{"compound": "Ac4PoTe5", "space_group": "Pmc21", "method": "r²SCAN+rVV10", "total magnetic moment per atom [μB per atom]": 0.00}
{"compound": "Li2SrSiO4", "space_group": "I-42m", "system": "(001) surface", "method": "r²SCAN", "γ_surf [J/m^2]": 1.01}
{"compound": "Cu12Al13SiO27F", "space_group": "Pm", "method": "r²SCAN+U+rVV10", "interlayer slip barrier per unit area [meV/Å^2]": 1.81, "barrier height for layer gliding (at the higher-barrier gap where there are two) [meV/Å^2]": 1.81}
{"compound": "AgCuSn5Te7", "space_group": "P1", "system": "(2-11) facet", "method": "r²SCAN", "remark": "perhaps lowered by a distortion", "γ_surf [J/m^2]": 0.24}